| formula | space group | method | RPA-induced shrinkage [%] |
|---|---|---|---|
| cubic Rb3Sb | Fm-3m | derived from r2SCAN and from the RPA on the volume (on PBEsol's orbitals) | 3.2 |